compound; space group; case; functional; remark; result
Cd2ZnS3; Cmc21; -; hybrid DFT (HSE06); -; "calculated lowest direct bandgap 2.54 eV; calculated E_g^SOC 2.52 eV"
TaGe; #129; -; DFT (r2SCAN); -; "G-modulus 86 GPa; Young's modulus E 222 GPa"
ErAlO3; #62; -; r2SCAN0; 4f moments left out; magnetic moment 0.0 μB/atom
Rb2O2; Immm; -; derived from HSE06, and from the study of self-trapping (r2SCAN, with the carrier's self-interaction removed); -; calculated energy gap minus the level depth of the self-trapped hole polaron 1.70 eV
Cr2Si(310) surface; #140; -; DFT (r2SCAN); -; γ_surf 2.1 J/m²
RbK3Sc36Zr16O8; #187; -; DFT (r2SCAN); -; bulk modulus K 72 GPa
Be4BPS4(11-23) surface; #160; -; DFT (r2SCAN); may be polar; γ_surf 1.0 J/m²
CrTiO3; #2; -; r2SCAN+U; -; "mass density 4.78 g/cm3; energy relative to competing phases 25 meV per atom"
VW4Ge2Si(321) surface; #140; -; DFT-PBEsol; -; workfunction 4.6 eV
CoGa3; P42/mnm; -; r2SCAN+rVV10; -; bulk modulus K 118 GPa
CaZr20Nb6N27; #225; -; DFT (r2SCAN); -; formation energy per atom -1.7 eV/atom
Cd30SnSe24S8; P-43m; -; r2SCAN+rVV10; -; formation energy per atom -0.7 eV/atom
BGO (Bi4Ge3O12); -; -; DFT-PBEsol; -; formation energy per atom -1.5 eV/atom
BaCd18Zn17Se36; #115; -; HSEsol; -; calculated electronic band gap 1.8 eV
TiCrC2; #11; -; DFT (r2SCAN); -; "mass density 5.46 g/cm3; energy relative to competing phases 67 meV per atom; cohesive energy 6.27 eV/atom; DOS(E_F) 0.38 per eV per atom"
Li17Zn15N16; #217; -; DFT (r2SCAN); -; "mass density 4.80 g/cm3; energy relative to competing phases 8 meV per atom; cohesive energy 3.00 eV/atom; DOS(E_F) 0.14 per eV per atom"
TaW2Si; #129; -; DFT (r2SCAN); -; "mass density 15.39 g/cm3; energy relative to competing phases 183 meV per atom; cohesive energy 7.29 eV/atom; DOS(E_F) 0.36 per eV per atom"
Be4Al6O12S; #217; -; hybrid DFT (HSE06); -; calculated lowest direct bandgap 5.53 eV
Hf3C2As2; #166; -; DFT-PBEsol; -; cell volume per atom 15 Å^3/atom
PbHfO4; #65; -; DFT (r2SCAN); -; "mass density 9.36 g/cm3; energy relative to competing phases 30 meV per atom; cohesive energy 5.78 eV/atom"
Ce3Si6N11; #100; neutral N monovacancy (VN), nitrogen-rich environment; DFT (r2SCAN); -; E_f 4.5 eV
MgB2C2(001) surface; #17; -; DFT-PBEsol; -; workfunction 3.3 eV
Th2CdZnAs2N2; R3m; -; r2SCAN+rVV10; -; bulk modulus K 98 GPa
PtGa3(130) surface; #63; -; DFT (r2SCAN); -; γ_surf 0.7 J/m²